{"formula": "FeTaB4", "sg": "P6/mmm, No. 191", "case": "(11-20) surface, t_film = 6.2 Å", "xc": "PBEsol+SOC", "work function [eV]": 4.9}
{"formula": "Ga2AgLa2", "sg": "P4/mbm, No. 127", "case": "(100) surface, t_film = 14.2 Å", "xc": "LDA", "work function [eV]": 3.3}
{"formula": "Au9CuAg2", "sg": "Cmmm", "xc": "PBEsol", "longitudinal speed of sound in a polycrystal [km/s]": 3.459, "transverse speed of sound in a polycrystal [km/s]": 1.343, "elastic Debye temperature [K]": 178.1}
{"formula": "AgSbH4F2", "sg": "I4/mmm, No. 139", "xc": "SevenNet-0 (machine-learned potential)", "energy of formation [eV per atom]": -0.5}
{"formula": "NiTaTi2", "sg": "P4/mmm, No. 123", "xc": "PBEsol", "remark": "doubtful: it relaxed to a cell whose proportions differ from the given one's by over 8%", "volume [Å³ per atom]": 15}
{"formula": "sodium triniobate", "sg": "Pmmn, No. 59", "xc": "HISS", "calculated widest gap near the Fermi level [eV]": 5.026, "calculated gap between filled and empty levels [eV]": 5.026}
{"formula": "AuRbTe", "sg": "P63/mmc, No. 194", "case": "(11-20) surface, t_film = 9.4 Å", "xc": "WC", "remark": "doubtful: it includes the strain energy of another functional's geometry", "surface energy [J/m²]": 0.3}
{"formula": "SnPb2SSe2", "sg": "P-3m1, No. 164", "case": "antimony incorporated on the tin sublattice, site fraction 1/4", "xc": "HSE06", "calculated gap between filled and empty levels [eV]": 0.000}
{"formula": "NbVO4", "sg": "P-6m2, No. 187", "xc": "r2SCAN+D3(BJ)", "density of states within about 0.4 eV of the Fermi level [states/eV per atom]": 0.441, "spin polarisation near the Fermi level [%]": 4.22, "largest spin moment on one atom [μB]": 1.053}
{"formula": "BaZnOS", "sg": "Pca21", "xc": "HSE06", "calculated smallest direct gap [eV]": 3.064}
{"formula": "copper niobate", "sg": "P-1, No. 2", "xc": "MACE-MPA-0 (machine-learned potential)", "remark": "not the ground state", "lowest optical phonon at the zone centre (negative if imaginary) [cm⁻¹]": 111.6}
{"formula": "AlCu6Co", "sg": "R-3m, No. 166", "case": "(11-20) surface, t_film = 6.0 Å", "xc": "r2SCAN", "net moment [μB per atom]": 0.2}
{"formula": "Rh3Ca2As", "sg": "R-3m, No. 166", "case": "gold incorporated on the rhodium sublattice, site fraction 1/12", "xc": "r2SCAN", "lattice constant a [Å]": 5.535, "lattice constant c [Å]": 12.07, "mean distance from the doped site to its 12 nearest neighbours [Å]": 2.946, "change in volume per atom [%]": 1.574}
{"formula": "Hf4CN3", "sg": "P-3m1, No. 164", "xc": "PBEsol", "remark": "without LO-TO splitting", "top optical phonon [cm⁻¹]": 704}
{"formula": "Pd4MgAs2", "sg": "P1, No. 1", "case": "neutral palladium self-interstitial, 28-atom simulation cell, with respect to the elemental phases", "xc": "HSE06", "remark": "doubtful: it includes the strain energy of another functional's geometry", "defect formation energy [eV]": 0.0}
{"formula": "Cs2Mg2KTlTe4", "sg": "Cm", "xc": "HSE06", "calculated band gap [eV]": 2.3}
{"formula": "AuWTa", "case": "film, in (100) orientation,, about 8 Å thick, with silver in place of the outermost gold", "xc": "PBEsol", "mean distance to the nearest neighbour [Å]": 2.719, "height between the outermost atoms [Å]": 7.082, "distance from a replaced site to the nearest atom of the rest of the film [Å]": 2.809}
{"formula": "Y5Se5S2", "sg": "C2/m", "case": "P substituting for S, 1 in 6", "xc": "r2SCAN+SOC", "density of states within about 0.4 eV of the Fermi level [states/eV per atom]": 0.140}
{"formula": "NiFe3Mn4Ge4", "sg": "Imm2, No. 44", "xc": "PBEsol", "energy of formation [eV per atom]": -0.2}
{"formula": "Sc3PdAg3O8", "sg": "C2/m", "case": "Hg substituting for Ag (site 2 of 2), 1 in 6", "xc": "r2SCAN", "substitution energy [eV]": 0.4}
{"formula": "V5Nb3", "sg": "Cmmm, No. 65", "xc": "HSE06", "remark": "doubtful: it includes the strain energy of another functional's geometry", "energy of formation [eV per atom]": 0.0}
{"formula": "Nb3Hf5CN7", "sg": "Pm, No. 6", "case": "neutral missing niobium atom (site 3 of 3), 32-atom simulation cell, with respect to the elemental phases", "xc": "r2SCAN", "defect formation energy [eV]": 0.3}
{"formula": "Ir2Ba", "sg": "P4332, No. 212", "case": "(001) surface, t_film = 8.4 Å", "xc": "HSE06", "calculated band gap [eV]": 0.0}
{"formula": "BiSb2Te3", "sg": "P-3m1", "xc": "HSE06+D3(BJ)", "calculated gap between filled and empty levels [eV]": 0.021}
{"formula": "Mo3S2Se4", "sg": "Cm, No. 8", "xc": "r2SCAN", "remark": "doubtful", "mean electron mass [electron masses]": 0.64}
{"formula": "Mo2YLaO8", "sg": "I-4m2, No. 119", "xc": "r2SCAN", "net moment [μB per atom]": 0.2}
{"formula": "Hf2FeLiO6", "sg": "R3, No. 146", "xc": "PBEsol", "volume [Å³ per atom]": 11}
{"formula": "CoAgCu", "sg": "C2/m", "case": "(001) surface, 13.5 Å film", "xc": "HSE06", "density of states within about 0.2 eV of the Fermi level [states/eV per atom]": 0.271, "spin polarisation near the Fermi level [%]": -15.27}
{"formula": "ordered Ba1.5Sr0.5Au3", "sg": "Amm2, No. 38", "xc": "LDA", "remark": "doubtful: it includes the strain energy of another functional's geometry", "energy of mixing from Ba2Au3 and Sr2Au3 in the Cmcm structure [meV/atom]": 20.20}
{"formula": "Tl3AgH4", "sg": "Imm2", "xc": "LAK", "remark": "doubtful", "hole mass (harmonic mean over directions) [m_e]": 0.449}
{"formula": "HgK2GeSe4", "sg": "I-42m, No. 121", "case": "iodine incorporated on the selenium sublattice, site fraction 1/16", "xc": "HSE06", "substitution energy [eV]": 0.9}
{"formula": "Al2In5As7", "sg": "P1, No. 1", "case": "iron incorporated on the aluminum sublattice (site 2 of 2), site fraction 1/4", "xc": "r2SCAN", "lattice constant a [Å]": 4.233, "lattice constant b [Å]": 7.311, "lattice constant c [Å]": 12.66, "mean distance from the doped site to its 4 nearest neighbours [Å]": 2.449, "change in volume per atom [%]": -0.169}